First-principles data

We ran DD-PBE0 on HSE06 geometries on a W atom occupying a Hf lattice site in ordered Hf0.5Zr0.5O2 (Pc) (polar orthorhombic phase, Hf and Zr in alternate (001) planes, charge -2, spin 1, about C1 symmetry, nucleus: Zr with 7 O at 2.06 to 2.33 Å and 1 W at 2.87 Å, 2.87 Å from the atom with the most spin) (remark: this charge is never the stable one) and found that its net spin on the atom (in its Voronoi cell) is -0.087 electrons.

When a Zr–Si defect pair (Zr_Hf–Si_Hf) in monoclinic HfO2 (P21/c) (charge +1, spin 1/2, about C1 symmetry, nucleus: Si with 5 O at 1.70 to 1.89 Å, part of the defect, 2.76 Å from the atom with the most spin) is calculated with PBEsol on HSE06 geometries, the net spin on the atom (in its Voronoi cell) is -0.005 electrons.

When Sc on Zr's site next to Y on Zr's site in monoclinic ZrO2 (P21/c) (charge -1, spin 1/2, about C1 symmetry, nucleus: Y with 7 O at 2.16 to 2.36 Å, part of the defect, 2.36 Å from the atom with the most spin) is calculated with HSE06 (remark: this charge is never the stable one), the net spin on the atom (in its Voronoi cell) is -0.005 electrons, the net s spin on the atom (in its PAW sphere) is -0.001 electrons, the net p spin on the atom (in its PAW sphere) is -0.003 electrons and the net d spin on the atom (in its PAW sphere) is -0.007 electrons.

We ran HSE06 on a Co atom occupying a Si lattice site in zinc-blende Si0.5Ge0.5 (an ordered alloy, charge 0, spin 1/2, about C3v symmetry, nucleus: Si with 4 Ge at 2.39 to 2.40 Å, 3.92 Å from the atom with the most spin, mean of 3 alike) (remark: may be spin-contaminated) and found that its net spin on the atom (in its Voronoi cell) is 0.000 electrons, its net s spin on the atom (in its PAW sphere) is 0.001 electrons, its net p spin on the atom (in its PAW sphere) is -0.004 electrons and its net d spin on the atom (in its PAW sphere) is 0.001 electrons.